DFT results

Calculations on Zr2AlC MAX phase in P63/mmc, No. 194 (compare: mixture) with BEEF-vdW yield a formation energy calculated with the BEEF-vdW functional of -0.659 eV/atom, a standard deviation σ_BEEF of the formation energy E_f of 0.132 eV/atom, an uncertainty in the energy above the competing-phase mixture of 43 meV/atom and a share of ensemble functionals that energetically favor it over the mixture of competing phases of 21 %. With r2SCAN, we obtain for ZnHfN2 in P3m1 a κL along a at 300 K (BTE, r2SCAN) of 9.46 W m-1 K-1, a BTE-calculated b-direction phonon thermal conductivity κph at 300 K in r2SCAN of 9.46 W m-1 K-1, a c-axis lattice thermal conductivity at 300 K from the Boltzmann transport equation with r2SCAN of 6.99 W m-1 K-1, a Λ50 at 300 K (phonon BTE, r2SCAN) of 32.6 nm, an isotopically pure average lattice thermal conductivity at 300 K (r2SCAN, BTE) of 8.75 W m-1 K-1 and a Γ_4ph/Γ_total of heat-carrying phonons (r2SCAN, 300 K) of 9.07 %. Calculations on orthorhombic CaGd2O4 in Pnma, No. 62 with derived from displacements and Berry phases for the dielectric response (r²SCAN) yield an average frequency ω_avg of the polar lattice vibrations of 134 cm-1. With r2SCAN, we obtain for tetragonal Mg3HfIr4(001) in P4/mmm, No. 123 a γ_surf of 2.15 J/m^2. With Boltzmann equation in r²SCAN+rVV10, we obtain for monoclinic MgZn2Te3 in Cc, No. 9 a r2SCAN Boltzmann-transport lattice thermal conductivity anisotropy (highest/lowest direction) at 300 K of 1.12, a smallest principal value of the lattice thermal conductivity tensor at 300 K from the Boltzmann transport equation with r²SCAN of 11.03 W m-1 K-1, an average frequency-normalised phonon linewidth at 300 K (Boltzmann transport, r2SCAN) of 1.03 % and an average lattice thermal conductivity at 300 K (r2SCAN+rVV10) of 11.6 W m-1 K-1. Calculations on Ba2Lu2O5 in Ima2 with r2SCAN yield a cell volume per atom of 17.9 A^3/atom. With r²SCAN+U, we obtain for Ag2CuFeO4 in P2/m a thermal-conductivity-weighted median phonon mean free path Λ50 at 300 K (Boltzmann transport, r2SCAN with Hubbard U) of 51.6 nm and a four-phonon contribution to the total scattering rate of heat-carrying phonons at 300 K (BTE, r2SCAN+U) of 16.8 %. Calculations on tetragonal MoGeSi in P4/nmm, No. 129 with r2SCAN yield a smallest principal value of the phonon-limited resistivity tensor at 300 K of 11.98 μΩ·cm. Calculations on monoclinic Er2Mn2C3 in C2/m, No. 12 with r2SCAN yield an E_form of -0.39 eV/atom. Calculations on cubic Ti3InC4(111) in Pm-3m, No. 221 with r2SCAN yield a γ_surf of 1.06 J/m^2. Calculations on monoclinic CaLaFeTaO6 in Pc, No. 7 with r²SCAN+U yield an E_form of -3.16 eV/atom. Calculations on trigonal K2PdC2 in P-3m1, No. 164 with a calculation of effective masses (r²SCAN on HSE06's structure, without spin-orbit coupling) (remark: or more) yield a hole effective mass in the heaviest direction of 50 m_0. Calculations on stannite CuZn2InSe4 with HSE06 yield a calculated energy band gap of 1.43 eV. With r²SCAN+rVV10, we obtain for orthorhombic Zn2VO4 in Imma, No. 74 a maximum atomic magnetic moment μ_max of 0.77 μB, a μ0M of 0.00 T and an energy by which FM order is favored over the best competing order of -18 meV per magnetic atom. Calculations on monoclinic Ag2HgSiSe2S2 in C2, No. 5 with strained cells' stresses (r²SCAN) yield a longitudinal modulus M passed to AMSET of 68 GPa. With HSE06, we obtain for X2-Sc2SiO5 in C2/c, No. 15 a calculated minimum direct energy gap of 6.43 eV. Calculations on monoclinic Cr2TcS4 in C2/m, No. 12 with r2SCAN (remark: the magnetic order is undecided) yield a maximum atomic magnetic moment μ_max of 2.66 μB, a μ0M of 0.00 T and an energy by which FM order is favored over the best competing order of -1 meV per magnetic atom. Calculations on cubic Ba2ZnTeO6 in Fm-3m, No. 225 with HSEsol yield a cell volume per atom of 13.1 A^3/atom. Calculations on triclinic Al2Sn4O10(O2) in P-1, No. 2 with r²SCAN+rVV10 yield a magnetic moment of 0.00 μ_B/atom. Calculations on monoclinic Ti5NbC3 in C2/m, No. 12 with PBEsol yield a magnetic moment of 0.00 μ_B/atom. With r²SCAN+rVV10, we obtain for orthorhombic Cs2Ag2ZrSe4 in C222, No. 21 a magnetic moment of 0.00 μ_B/atom. Calculations on trigonal MgZnNiTi3O9 in P3, No. 143 with r²SCAN+U yield a shear modulus of elasticity of 82 GPa and an E of 214 GPa. With evGW0, we obtain for tetragonal Al2(CN2)C in P-4m2, No. 115 a calculated energy band gap of 3.35 eV. With r2SCAN, we obtain for Sc2W2C3 in C2/m an E_form of -0.50 eV/atom.